| formula | functional | remark | result |
|---|---|---|---|
| a-Hf₂₁.₈La₁₀.₅Ti₂.₈O₆₄.₉ | r2SCAN with HSE06's shift | a learned potential made the glass | calculated Tauc-plot optical bandgap 4.80 eV; refractive index at 633 nm 2.089 |
| amorphous germanium-tellurium-selenium-sulfur (19 at.% Ge, 17 at.% Te, 59 at.% Se and 5 at.% S) | r²SCAN | a learned potential made the glass | total dielectric constant (electronic + ionic) 10.3 |
| a-Hf₂₀.₅Y₁₇.₅O₅₁.₅N₁₀.₅ | r2SCAN with HSE06's shift | a learned potential made the glass | calculated Tauc-plot optical bandgap 3.98 eV; refractive index at 633 nm 2.162 |
| a-Si₃₆.₁Mg₂.₇O₃₃.₆N₂₇.₅ | r2SCAN+rVV10 | a learned potential made the glass | volumetric mass density 2.768 g/cm^3; elastic modulus 160 GPa; average cation CN 4.09; mean bond length 1.724 Å; formation energy per atom -2.02 eV/atom |
| amorphous Nb67Si23Ge10 oxide | r²SCAN | a learned potential made the glass | total dielectric constant (electronic + ionic) 13.1 |
| a-Zr₁₃.₆La₁₁.₄Al₉.₂Si₂.₆O₆₃.₂ | r2SCAN with HSE06's shift | a learned potential made the glass | calculated Tauc-plot optical bandgap 5.36 eV; refractive index at 633 nm 1.991 |
| a-Al₁₉.₄La₇.₈Sc₅.₈Si₅.₈O₆₁.₂ | a learned potential | - | volumetric mass density 3.773 g/cm^3; number density 75.56 atoms/nm³; average cation coordination 5.046 |
| a-Al₃₃.₂Hf₄.₃Ba₂O₆₀.₅ | r²SCAN | a learned potential made the glass | total dielectric constant (electronic + ionic) 9.93 |
| amorphous In64Si21W15 oxide | r²SCAN | a learned potential made the glass | total dielectric constant (electronic + ionic) 15.7 |
| a-Ta₁₄.₇Sc₁₀.₁Zr₇.₈O₆₇.₄ | r2SCAN with HSE06's shift | a learned potential made the glass | calculated Tauc-plot optical bandgap 4.91 eV; refractive index at 633 nm 2.132 |
| a-In₁₉.₈Sn₁₀.₆Zr₆.₂O₆₃.₄ | r2SCAN+rVV10 | a learned potential made the glass | volumetric mass density 6.457 g/cm^3; elastic modulus 115 GPa; average cation CN 5.82; mean bond length 2.130 Å; formation energy per atom -2.12 eV/atom |
| a-Zr₂₀.₄Y₇.₃Ti₆.₉O₆₅.₅ | r²SCAN | a learned potential made the glass | total dielectric constant (electronic + ionic) 23.3 |